Simulation summary

When tetragonal BiThTe in P4/nmm is calculated with r2SCAN+rVV10, from the optical spectrum, the plasma energy of the free electrons is 4.36 eV.
When tetragonal CaNiCuP₂ in I4̄m2 is calculated with r²SCAN, the phonon-limited resistivity at 300 K along the best direction is 11.62 μΩ cm, the ratio of the highest to the lowest resistivity by direction is 1.28, the phonon-limited resistivity at 77 K by Ziman's formula in r2SCAN is 1.82 μΩ cm, the rise of the phonon-limited resistivity with temperature at 300 K in r2SCAN is 0.381 % per K, the Drude lifetime of the electrons at 300 K in r2SCAN is 19.4 fs and the plasma energy in r2SCAN is 4.30 eV.
When orthorhombic LuPtSn in Pnma (element: Sn) is calculated with PBEsol, harmonic, the root-mean-square displacement of Sn along one axis at 298 K by PBEsol is 0.085 Å.
We ran DD-r2SCANH with spin-orbit coupling on trigonal CaCu₂S₂ in P3̄m1 and found that its theoretical band gap is 2.59 eV.